Calculated properties

| crystal | space group | method | bulk modulus B0 [GPa] |
|---|---|---|---|
| MgNiSiO4 | Imma | r2SCAN+U | 208 |
| SrCa3Hf4O12 | Pm | r2SCAN meta-GGA | 169 |
| layered perovskite La2Ti2O7 | P21 | r2SCAN+U | 150 |
| Ba4CuAsS3 | P63/mmc | r2SCAN meta-GGA | 48 |
| YZrAs2 | R-3m | DFT (PBEsol) | 105 |
| MgAl2ZrN4 | R-3m | r2SCAN meta-GGA | 189 |
| Ta3GaGe4As | C2 | r2SCAN meta-GGA | 161 |
| ZnMoTeO6 | P21212 | r2SCAN meta-GGA | 58 |
| MnSi2 | P6222 | r2SCAN meta-GGA | 209 |
| Ca2PbSnSi2O10 | P21/m | r2SCAN meta-GGA | 123 |
| Y4Te4I | I4/m | r2SCAN meta-GGA | 44 |
| CsNa2Th4Mg6P6N4F | I4/mmm | r2SCAN+rVV10 | 65 |